Computed values

crystal, case, method, remark, result
β-Si₃N₄(0001) surface with 6.0 NH₂/nm² and 6.0 NH/nm², "reaction N-GaEt2* + N2H4 → N-GaEt(NHNH2)* + C2H6 (co-reactant's ligand exchange; following N-H* + GaEt3 → N-GaEt2* + C2H6; the grafted Ga is bonded to one N and one NH2 of the surface), 1.50 nm² supercell", transition-state theory on HSE06-D3(BJ)//r2SCAN+rVV10, r2SCAN+rVV10 missed its lab check on barriers, log10 of the rate constant (s⁻¹) for reaction from the adsorbed state at 100 °C -8.9; log10 of the rate constant (s⁻¹) for reaction from the adsorbed state at 200 °C -4.2; log10 of the rate constant (s⁻¹) for reaction from the adsorbed state at 300 °C -1.1; log10 of the rate constant (s⁻¹) for reaction from the adsorbed state at 400 °C 1.0
α-cristobalite SiO2(101) with 4.9 single silanols per nm², "reaction La-O-H* + GaMe3 → La-O-GaMe2* + CH4 (next cycle's ligand exchange; following O-H* + LaCp3 → O-La(C5H5)2* + CpH and then O-La(C5H5)2* + H2O → O-La(C5H5)(OH)* + CpH and then O-La(C5H5)(OH)* + H2O → O-La(OH)2* + CpH; the grafted La is bonded to two O and two OH of the surface), 1.63 nm² cell", transition-state theory on rev-vdW-DF2//r2SCAN+rVV10, r2SCAN+rVV10 missed its lab check on barriers; the starting surface has a lower form, log10 of the rate constant (s⁻¹) for reaction from the adsorbed state at 400 °C 4.1